Crystal, Symmetry, System, Functional, Remark, Result
buckled-dimer Si0.5Ge0.5(100)p(2×2) surface without adsorbates, -, "surface Ge atom (bonded to H and 3 Si; 0.4 Å below the adsorbate-free surface's top heavy atom) beside reacted HCl (split into Cl (on Si) and H (on Ge)), surface coverage 0.82 nm⁻²", r2SCAN on r2SCAN+rVV10 geometries, one random arrangement of the alloy; other products may be lower, ground-state q_Bader(Ge) 0.08 e; atoms-in-molecules (AIM) charge on Ge with the core vacancy present and its charge counted -0.54 e
β-Ga2O3, C2/m, "C on O's site next to Ge on Ga's site, charge +1, on the O site with 3 Ga at 1.84 to 1.94 Å and the Ga site with 4 O at 1.84 to 1.87 Å, atom: Ge with 3 O at 1.79 to 1.82 Å and 1 C at 1.91 Å, part of the defect", r2SCAN, -, Ge Bader charge q (ground state) 2.15 e
germanium (Ge), -, "defect pair of a N substitutional and a H interstitial (N(Ge)–H(i)), at the measured lattice, charge 0, atom: Ge with 3 Ge at 2.42 to 2.43 Å and 1 N at 3.10 Å, 2.0 Å from the defect", r2SCAN, -, Ge Bader charge q (ground state) -0.12 e; change in Ge Bader charge relative to the perfect crystal -0.12 e
Al3Sc, Pm-3m, "Ge migration by the vacancy mechanism, on Al's site, paired with a vacancy of Al", r2SCAN, -, q_Bader(Ge) at the transition state -1.38 e; magnetic moment of Ge at the transition state 0.0 Bohr magnetons; relaxation volume at the saddle point 1.9 Å³; minimum Ge-Sc distance at the transition state 2.83 Å; minimum Ge-Al distance at the transition state 2.89 Å
monoclinic zirconia, -, "defect pair of a substitutional Ge impurity at the Zr site and a F interstitial (Ge(Zr)–F(i)), charge -3, atom: Ge with 3 O at 1.94 to 2.03 Å, part of the defect", r2SCAN, -, Ge Bader charge q (ground state) 1.41 e
Ge_i in amorphous W2N, -, "geometry-optimized from the largest cavities, site average", r2SCAN, a learned potential made the glass, net Bader charge on Ge at the saddle point of the lowest-barrier jump -0.03 e; atoms-in-molecules (AIM) volume of Ge at the saddle of the easiest diffusion jump 15.8 Å³; magnetic moment of Ge at the easiest hop's saddle 0.0 Bohr magnetons; Ge nearest-neighbor distance in the transition state of the easiest hop 2.30 Å
nickel monoaluminide (NiAl), Pm-3m, "germanium on an aluminum site at an antiphase domain boundary lying on (112), one half-crystal displaced by 1/2[11-1] relative to the other", r2SCAN, -, "Bader charge of Ge at the site nearest the fault plane -0.45 e; d_min(Ge–X) at the site nearest the fault plane, X = any neighboring atom 2.389 Å; Bader charge on Ge in the bulk-like region far from the fault -0.14 e; nearest-neighbor distance of Ge far from the fault 2.455 Å; relaxation volume at a bulk-like site far from the fault plane 0.6 Å³"
interstitial Ge in fluorinated silica glass (SiOF) containing 7% F, -, "total charge +1, sample mean over the set of cells", r2SCAN, the glass is a bond-switching model, "Bader charge on the germanium (Ge) atom before migration 0.81 e; total magnetic moment in the initial state of migration 1 Bohr magnetons; d_min(Ge–X), X = any atom, migration initial state 2.16 Å; elastic strain energy of the glass network at the start of migration 0.61 eV"